DFT results

## wurtzite zinc oxide (space group P6_3mc), nearest-neighbor Al(Zn)–Ag(Zn) pair, charge +1, spin 1/2, about C1 symmetry, nucleus: Zn with 4 O at 1.96 to 1.99 Å, 3.36 Å from the atom with the most spin
HSE results
quadrupole coupling constant of ⁶⁷Zn: 7.90 MHz
EFG asymmetry parameter η: 0.35
local spin population from Voronoi analysis: 0.003 electrons
s contribution to the site's PAW-sphere spin magnetisation: -0.002 electrons
l = 1 component of the spin population in the atom's PAW sphere: -0.001 electrons
d-projected spin magnetization within the atom's PAW sphere: 0.006 electrons